According to r2SCAN+rVV10, monoclinic RhCs2Cl4F2 [C2/m, monoclinic] has a net spin moment of 0.11 μB/atom. According to r2SCAN+U+rVV10, monoclinic lead manganese chloride Pb5Mn3Cl16 [Cm, monoclinic] has a net spin moment of 0.21 μB/atom. At the r2SCAN level, orthorhombic intermetallic Cr5Fe [Cmmm, orthorhombic] shows a net spin moment of 0.34 μB/atom. At the r2SCAN level, tetragonal intermetallic La5Sc4Ga4 [I4/m, tetragonal] shows a net spin moment of 0.44 μB/atom. At the r2SCAN+rVV10 level, Cs2NbBr2Cl4 [I4/mmm] shows a net spin moment of 0.11 μB/atom. According to r2SCAN, monoclinic intermetallic Ti4Zn5Ga [C2/m, monoclinic] has a net spin moment of 0.00 μB/atom. At the r2SCAN level, tetragonal potassium iron oxide K3FeO2 [P4_12_12, tetragonal] shows a net spin moment of 0.00 μB/atom. At the r2SCAN+U+rVV10 level, RbCdNiCl6 [C2] shows a net spin moment of 0.00 μB/atom. At the r2SCAN level, triclinic actinium uranium neptunium oxide Ac2UNpO8 [P-1, triclinic] shows a net spin moment of 0.25 μB/atom. According to r2SCAN, CsNiHfS3 [P-1] has a net spin moment of 0.00 μB/atom. According to r2SCAN+rVV10, tetragonal manganese iron sulfide MnFeS2 [P-4m2, tetragonal] has a net spin moment of 0.25 μB/atom. At the r2SCAN level, monoclinic lanthanum copper platinum oxide La2CuPtO6 [P2_1/c, monoclinic] shows a net spin moment of 0.10 μB/atom.